At the PBEsol on r2SCAN+rVV10 geometries level, an unsupported (101) thin film of polar orthorhombic HfO$_{2}$ (space group Pmn21) with a thickness of 6 metal-atom layers (indexed to lattice parameters 3.4, 5.1 and 3.8 Å, each 26 Å² cell with 1 additional F⁻ on the positive surface and an equal number of F on O sites of the negative surface) (remark: not checked against measurements; it may have no barrier to the lower form; only metastable) shows a vacuum level of the positively polarized surface relative to the negatively polarized surface of -0.01 eV.
According to harmonic transition-state theory on r2SCAN+rVV10//rev-vdW-DF2, the splitting of surface-bound SiIOCH(CH$_{2}$N(CH$_{3}$)$_{2}$)(CH$_{3}$) into surface-bound SiOCH(CH$_{2}$N(CH$_{3}$)$_{2}$)(CH$_{3}$) and one iodine adatom on the NiSi(111) face terminated by both nickel and silicon (remark: the same calculation in rev-vdW-DF2 missed its lab check on barriers) has a log10(k$_{f}$/s⁻¹) at 200 °C of 12.0, a log10(k$_{f}$/s⁻¹) at 300 °C of 12.0, a log10(k$_{f}$/s⁻¹) at 400 °C of 12.1 and a log₁₀(k_−1/s⁻¹), reverse step, per site with θ = 1 for each reacting adsorbate, T = 300 °C of 0.7.
According to HSE06 ΔSCF on r2SCAN+rVV10 geometries, a surface O atom (bonded to Zr, and to Hf of the adsorbate; accepting an H bond from O; 0.3 Å above the adsorbate-free surface's top heavy atom) beside the adsorbed product of the step O-Hf(C5H5)(NMe2)2* + H2O → O-Hf(C5H5)(NMe2)(OH)* + HNMe2 (earlier: HfCp(NMe2)3 binds at O-H and loses NMe2 as HNMe2) on hydroxylated (-111) surface of monoclinic ZrO$_{2}$ with 4.5 bridging OH groups per nm² (adsorption density 0.75 nm⁻²) (remark: its lab check passed, but had no case like this; the product may have lower forms) has an O 1s BE (vs. E$_{vac}$ of the adsorbate-free surface, one-point calibration to experiment) of 534.17 eV and a XPS chemical shift of O 1s from the substrate component of -0.46 eV.
According to scalar-relativistic r2SCAN, a single gas-phase pair of neutral Sr and Ir atoms (lowest-energy electronic solution found, interaction potential in units of the bare nucleus–nucleus Coulomb energy) (remark: not checked against measurements) has a screening function of the repulsive pair potential at 0.35 Å of 0.0823, a screening function of the repulsive pair potential at 0.4 Å of 0.0647, a screening function of the repulsive pair potential at 0.45 Å of 0.0512, a screening function of the repulsive pair potential at 0.5 Å of 0.0403, a screening function of the repulsive pair potential at 0.6 Å of 0.0257 and a screening function of the repulsive pair potential at 0.7 Å of 0.0172.
At the LAK on r2SCAN geometries level, an In atom (bonded to 6 O at 2.09 to 2.31 Å) in amorphous In-Ga-Zn-O (In:Ga:Zn = 4:2:3) (quenched structure 2, no defects) (remark: such values missed their lab check, which had only other elements; a learned potential made the glass) shows a ¹¹⁵In NMR quadrupolar coupling parameter C_Q of -152 MHz.
According to RPBE//rev-vdW-DF2, surface decomposition of H$_{2}$O* to OH* + H* on the Si termination of Mo$_{5}$Si$_{3}$(110) has an E$_{TS}$ − E$_{IS}$, with the adsorbed reactant as initial state of 0.76 eV and a transition-state energy referenced to the vapor-phase reactant of 0.71 eV.
At the HSE level, a C atom (bonded to 1 O at 1.43 Å and 3 Si at 1.88 to 1.95 Å; bonded to the added O; 0.7 Å into the 4H-SiC from the interface at the C face (000-1) of 4H-SiC) at interstitial O (charge -2; 0.6 Å into the amorphous SiO2 from the interface at the C face (000-1) of 4H-SiC) in a stack of nitrided SiO$_{2}$ on the (0001) and (000-1) faces of 4H-SiC (remark: one small model of the interface; a lower structure may be missing) shows an IAO atomic charge of carbon in the electronic ground state of -0.59 e.
At the GGA-PBEsol level, the solute Al on the (0001) surface of Ru (space group P63/mmc) (unreconstructed, with the B step (close-packed, with a triangular microfacet), on the vicinal (01-19) surface with terraces 10.5 Å wide on average, between A and B steps in turn, one Al per 8.1 Å of step, with Al attached to the step as an adatom) shows a height relative to the unrelaxed step edge of -0.15 angstrom, a lateral position relative to the bulk-terminated step edge (lower-terrace side positive) of 2.21 angstrom and a shortest Al-Ru interatomic distance of 2.50 angstrom.
At the LAK level, an O vacancy in a stack of monoclinic HfO$_{2}$(010) sandwiched between W(110) electrodes, with an excess of 5.6 O per nm² (1.9 Å from the outermost electrode layer at interface 2, site with 2 Hf + 1 W nearest neighbours, areal density 9.4×10¹³ cm⁻²) (remark: one site in one model) shows a ΔN$_{Bader}$ of the electrode due to the defect (positive for electrons gained) of 0.88.
When Mo (Im-3m) is measured, the work function is 4.55 eV (zero-temperature intercept of linear fit in T). According to GGA-PBEsol, a (734)-oriented Mo surface (space group Im-3m) (stepped surface with (211) terraces, unreconstructed) (remark: not checked against measurements) has a workfunction of 4.2 eV.
According to LC-ωPBE-D3(BJ)/SMD//B3LYP-D4, aqueous Si-O bond rupture in the Si(NH$_{2}$)$_{3}$-OSiH$_{3}$ cluster model of Si oxynitride with H$_{3}$PO$_{4}$ as the etching species (plus 3 explicit H2O, etchant conc. 1 M, proceeding associatively) (remark: this method missed its lab check; the change with temperature is unreliable; probably overstates the barrier, as another protonated group would leave first) has a log10(k$_{Eyring}$/s⁻¹) per bond at 80 °C with 1 mol/L etchant of -5.6 and a log10(k$_{Eyring}$/s⁻¹) per bond at 160 °C with 1 mol/L etchant of -2.2.
According to RPBE-D3//r2SCAN+rVV10, CH$_{4}$ adsorbed on fluorinated β-Ga$_{2}$O$_{3}$(010) with 2.9 terminal and 8.7 bridging F per nm² (non-dissociative adsorption, θ = 0.73 nm⁻²) (remark: not checked against measurements; the surface is metastable, as it has a lower form) has a ΔE$_{ads}$ (negative means binding) of -0.17 eV.
At the DD-PBE0 on HSE06 geometries level, a Cu interstitial defect adjacent to a substitutional B impurity at the Si site (Cu$_{\mathrm{i}}$–B$_{\mathrm{Si}}$) in α-quartz SiO$_{2}$ (charge -1, spin 1/2, about C2 symmetry, nucleus: B with 4 O at 1.43 to 1.51 Å, part of the defect, 2.65 Å from the atom with the most spin) (remark: this charge is never the stable one) shows an isotropic hyperfine parameter a for ¹¹B of 0.29 MHz, a b(¹¹B) (A∥ = a + 2b) of 0.29 MHz, an e²qQ/h for ¹¹B of -0.90 MHz and an integrated spin magnetization in the atom's Voronoi volume of 0.000 electrons.
According to r2SCAN+rVV10, Ag ad-cluster of 2 atoms on Al(111) (most stable three-dimensional or standing geometry) has a minimum intra-cluster Ag-Ag bond length of 2.57 angstrom, a distance to the nearest surface Al atom of 2.58 angstrom, a m$_{s}$ of the cluster (Hirshfeld, net) of 0.0 μ_B and an E$_{adh}$, frozen free-cluster reference (positive = bound) of 2.02 eV.
At the HSE06 on r2SCAN geometries level, an O atom (bonded to 3 In and 1 Ga; 3.91 Å from the defect) at interstitial H (charge -1; as H on metal; nearest metals In at 1.8 Å, In at 2.2 Å, In at 2.5 Å, In at 3.0 Å and In at 3.2 Å) in amorphous In-Ga oxide (In:Ga = 2:1) (remark: such values missed their lab check; a learned potential made the glass; usually not the lowest form at this charge; includes a lasting rearrangement of the glass) shows a ¹⁷O quadrupolar coupling constant C_Q of 3.23 MHz.
At the HSE06 ΔSCF on r2SCAN geometries level, an In atom (with a share of the trapped electrons; neighbours O at 2.09, 2.20, 2.21 and 2.30 Å; nearest metal In at 2.90 Å; 2.8 Å from the defect) at an O vacancy holding one H (charge -1; as H on metal; the missing O was bonded to 3 In and 1 Zn; nearest metals Zn at 1.9 Å, In at 2.2 Å, In at 2.2 Å, In at 2.8 Å and Zn at 3.5 Å) in amorphous In-Ga-Zn-O (In:Ga:Zn = 2:1:1) (remark: not checked against measurements; a learned potential made the glass; it may ionize in a larger cell; metals trap two of the electrons, and in HSE06 such forms are almost never as stable as charge +1; without the cell's charged background, about 0.2 eV higher per unit of positive charge) shows an In 3d chemical shift in binding energy, referenced to the average of all In sites in the defect-free film of -0.17 eV.
At the r2SCAN+rVV10 level, the polar Pca2₁ phase of ZrO$_{2}$ with 12.5 cat.% Y and F on 6.25% of anion sites (no applied stress, one SQS realization with cell contents Zr$_{28}$Y$_{4}$O$_{60}$F$_{4}$) (remark: not checked against measurements) shows a computed E$_{gap}$ (counting any defect levels) of 4.4 eV.
At the r²SCAN level, an O atom (bonded to 1 Ga and 2 Zn; 3.30 Å from the defect) at interstitial H (charge -1; as a hydroxyl; nearest metals Ga at 2.5 Å, In at 2.6 Å, Zn at 2.8 Å, In at 3.0 Å and In at 3.1 Å) in low-density amorphous InGaZnO$_{4}$ (5.24 g/cm³) (remark: such values missed their lab check; a learned potential made the glass; metals trap two of the electrons, and in HSE06 such forms are almost never as stable as charge +1) shows a ¹⁷O quadrupolar coupling constant C_Q of 4.83 MHz and an electric field gradient asymmetry parameter of 0.14.
According to r2SCAN with semicore states, an In atom (bonded to 5 O at 2.07 to 2.23 Å) in amorphous In-Ga-Zn oxide (In:Ga:Zn = 5:1:6) (defect-free, quenched sample 1) (remark: such values missed their lab check, which had only other elements; a learned potential made the glass; the sign means little, as η is near 1) has a ¹¹⁵In NMR quadrupolar coupling parameter C_Q of 244 MHz.
At the r2SCAN+rVV10 with HSE06 band edges level, interstitial B in cristobalite-like GeSe2 (space group I-42d) (remark: a lower state may be missing; the guest may have taken a host atom's site) shows a charge-state transition level (2+/+) referenced to the VBM of 0.48 eV, a charge-state transition level (2+/+) under the CBM of 1.89 eV, a charge-state transition level (+/0) referenced to the VBM of 0.94 eV and a charge-state transition level (+/0) under the CBM of 1.43 eV.
According to GGA-PBEsol, W-vacancy-assisted migration of W-site Ag in W (path: the lowest for long-range travel) (remark: this method missed its lab check) has an activation volume for migration (positive when the barrier increases with pressure) of 0.8 Å^3, a strain derivative of the migration barrier for biaxial strain in the (110) plane (tensile positive), minimum over orientations of -95 meV/%, a strain derivative of the migration barrier for biaxial strain in the (110) plane (tensile positive), maximum over orientations of 58 meV/%, a min. dE_m/dε over orientations (uniaxial stress ∥ [100], tensile ε > 0) of -8 meV/% and an upper limit over orientations of the slope of hopping barrier versus tensile strain, uniaxial loading along [100] of -6 meV/%.
At the TASK on r2SCAN+rVV10 geometries level, 2H-MoSe2 (P63/mmc) with Ta on 4.17% of the Mo sites (6.7×10²⁰ cm⁻³) (bulk layered crystal, periodic array of neutral dopants, at the undoped r2SCAN+rVV10 lattice, no spin-orbit coupling) (remark: the same calculation in HSE06 missed its lab check; the sampled k-points may miss some valleys) shows a m*$_{h}$,opt of the undoped host at matched carrier density with jellium compensation of 0.951 m_e and an unscreened free-carrier plasma energy of the dopant-free host under p-type jellium doping to the same carrier concentration of 0.988 eV.
At the rev-vdW-DF2 level, AlH3I adsorbed on Al-terminated γ-TiAl(110) (remark: this method missed its lab check; a bond is so stretched that an adsorbate may be little more than its pieces) shows a ΔE$_{f}$ (vs. Al(s), HI(g), H$_{2}$(g)) of -2.58 eV.
According to transition-state theory on r2SCAN+rVV10, the reaction Si-O + H2 → Si-H + H-O of one molecule with one Si-O bond in organosilicate glass (SiCOH) with CH2 as a quarter of its bridges (modelled as Si32C16O48H32) (at one 1.63 Å bond picked as typical, with the attacked Si bonded to 4 O, and the leaving O to 2 Si at an angle of 144° to the bond) (remark: not checked against measurements; the glass is a bond-switching model; no tunnelling or back reaction) has a log10(A/s⁻¹) at 25 °C (ZPE term included in A) of 8.7, a log10 of the rate constant in s⁻¹ from the pre-reaction complex at 400 °C of -13.4, a log₁₀ k$_{eff}$ (effective rate per bond in s⁻¹, equilibrium with 1 bar gas, 400 °C) of -15.3, a log10(A/s⁻¹) at 400 °C (ZPE term included in A) of 8.8, a log10 of the rate constant in s⁻¹ from the pre-reaction complex at 900 °C of -4.0 and a log₁₀ k$_{eff}$ (effective rate per bond in s⁻¹, equilibrium with 1 bar gas, 900 °C) of -6.0.
According to harmonic transition-state theory on r2SCAN+rVV10//rev-vdW-DF2, Ti(C$_{2}$H$_{5}$)(CH$_{3}$)Cl$_{2}$* dissociation to Ti(CH$_{3}$)Cl$_{2}$* + C$_{2}$H$_{5}$* on Al$_{3}$Ti(110)-Al (remark: the same calculation in rev-vdW-DF2 missed its lab check on barriers) has a log10(k$_{f}$/s⁻¹) at 200 °C of 8.0, a log10(k$_{f}$/s⁻¹) at 300 °C of 9.1 and a log10(k$_{f}$/s⁻¹) at 400 °C of 9.8.
According to r2SCAN+rVV10, the reaction PH3(g) → PH2* + H* (dissociative adsorption) at the two atoms of one dimer (bare Si and bare Si) on 2×1-reconstructed clean Si(001) surface at −1.5% biaxial in-plane strain (2.29 nm² simulation cell) (remark: this method missed its lab check on barriers) has an E$_{a}$ (relative to the adsorbed state) of 0.74 eV, an energy of the transition state above the separated reactants of -0.56 eV and a reverse barrier of 1.80 eV.
At the ωB97M-V/SMD//B3LYP-D4 level, TS2 of Si-N scission by HF(aq) (silicon nitride modeled as the cluster Si(NHSiH$_{3}$)$_{2}$(NH$_{2}$)-NHSiH$_{3}$) (3 further explicit waters, etchant at 1 mol/L, associative path; at this point: 2 H transfers) shows a Si-N Wiberg bond order (bond to the leaving group) of 0.51, a partial charge on the central Si from IAO population analysis of 1.75 e and an IAO atomic charge on the departing N atom of -0.95 e.
According to ωB97M-V//ωB97X-D3(BJ), the gas-phase dissociative ionization e⁻ + GeMe3(CH2Ph) → GeMe2(CH2Ph)⁺ + CH3 + 2 e⁻ (remark: not checked against measurements) has a minimum energy thermochemically required for the reaction at 0 K of 9.37 eV.
According to optB86b-vdW on r2SCAN geometries, Pt on Si's site in TiSi2 (space group Fddd) (rich limits set by the pure elements or spontaneous vacancies, ignoring other compounds) (remark: not checked against measurements) has a dissolution energy of Pt from bulk Pt (Ti-rich) of -0.14 eV and a dissolution energy of Pt from bulk Pt (Si-rich) of 0.68 eV.
According to GGA-PBEsol, Ti-doped monoclinic ZrO$_{2}$ (P21/c) with 12.5% of cation sites substituted (no applied stress, one SQS realization with cell contents Zr$_{28}$Ti$_{4}$O$_{64}$) (remark: not checked against measurements) has a shortest lattice parameter of the pseudocubic cell of 5.086 angstrom, a second-longest pseudocubic lattice parameter of 5.174 angstrom and a long-axis lattice parameter of the pseudocubic cell of 5.270 angstrom.
According to HSE06 + Boltzmann transport with a constant mean free path, HfAu3 (space group Pmmn) (r2SCAN structure, axes a < c < b) (remark: not checked against measurements) has a [ρ(B) − ρ(0)]/ρ(0) (orbital, B ⊥ J, mean of three axes, Bλ = 100 T nm) of 1.7 %, a [ρ(B) − ρ(0)]/ρ(0) (orbital, B ⊥ J, mean of three axes, Bλ = 1000 T nm) of 34 %, a longitudinal orbital magnetoresistance Δρ/ρ at Bℓ = 100 T nm, averaged over three axes of 0.84 % and a longitudinal orbital magnetoresistance Δρ/ρ at Bℓ = 1000 T nm, averaged over three axes of 13 %.
At the transition-state theory with Eckart tunneling on ωB97M-V//ωB97X-D3(BJ) level, the abstraction reaction MoO$_{2}$I$_{2}$ + H → MoO$_{2}$I + HI in the gas phase (remark: not checked against measurements; in ωB97M-V at 300 °C it's limited by collisions, so only an upper bound; part of the path wasn't followed, so the barrier may be higher; a far lower saddle may exist; overstated, as the saddle lies below the reactants) shows a log10 of the high-pressure-limit rate constant (cm³ molecule⁻¹ s⁻¹) at 100 °C of -8.7, a log10 of the high-pressure-limit rate constant (cm³ molecule⁻¹ s⁻¹) at 200 °C of -8.6, a log10 of the high-pressure-limit rate constant (cm³ molecule⁻¹ s⁻¹) at 300 °C of -8.6 and a log10 of the high-pressure-limit rate constant (cm³ molecule⁻¹ s⁻¹) at 400 °C of -8.5.